When the (110) surface of rock-salt BaS [Fm-3m] (11.4 Å film) is calculated with PBE, the ionisation energy is 3.72 eV. Experimentally, BaS (cubic, Fm-3m) has an ionisation energy of 4.9 eV (298 K, photoelectric threshold).

When Cl substituting for O (next to 2 Nb and 1 Ru) in RuNbO4 [Cmmm] (1 in 16) is calculated with SevenNet-l3i5 (machine-learned potential), the ΔE_sub is 2.73 eV.

We ran PBE+D3(BJ) on an isolated sheet of ReSTe [#186] (1-layer) (remark: doubtful) and found that its electron work function is 3.77 eV.

When the (001) surface of LiScO2 [P41212] (9.9 Å film) is calculated with r2SCAN, the electron affinity χ is 1.29 eV.

When a Fe atom occupying a Co lattice site (Fe(Co)) in D019 MoCo3 [#194] (1 of 18 replaced) is calculated with PBE, the density of electronic states g(E) within roughly 0.4 eV on either side of the Fermi level is 0.938 states/eV per atom, the spin polarisation in the vicinity of the Fermi level is -2.20 %, the net spin magnetization integrated over the cell is 5.845 μ_B and the maximum spin magnetic moment on a single atom is 0.504 μ_B.

We ran LAK on an isolated sheet of Hf2SnS3Se3 and found that its ionisation energy is 6.30 eV.

We ran PET-MAD-S 1.6 (machine-learned potential) on a (11-20) slab of CdSnSbBi [#160] (d_slab = 7.0 Å) and found that its surface energy γ is 0.43 J/m².

We ran LAK on P substituting for S (3-fold site) in a sheet of Bi2S3 (16.7% P) and found that its computed maximum bandgap in the neighbourhood of the Fermi energy is 1.313 eV and its computed electronic gap between occupied and empty levels is 0.000 eV.

When neutral Sb on the Bi site (Sb(Bi)) (site 3 of 3) in Bi3SbTe6 [#8] (supercell size: 30 atoms, reference: pure elements) is calculated with PBE+D3(BJ), the formation energy E_f is 0.26 eV.

When a neutral Hf interstitial (Hf(i)) in ordered Hf0.5Zr0.5O2 [#115] (supercell size: 24 atoms, reference: pure elements) is calculated with PBE (remark: doubtful: it includes the strain energy of another functional's geometry), the formation energy E_f is 3.82 eV.

We ran rev-vdW-DF2 on Si substituting for Sb (5-fold site) in orthorhombic Sb2Se3 [Pnma] (12.5% Si) and found that its unit-cell edge length a is 11.95 angstrom, its unit-cell parameter b is 3.931 angstrom, its c lattice constant is 11.47 angstrom, its average of the 5 shortest interatomic distances from the doping site is 2.624 angstrom and its per-atom volume change ΔV/V0 is -1.579 %.

We ran HSE06 on In2Al2PAs3 [#25] and found that its computed band-gap energy is 1.76 eV.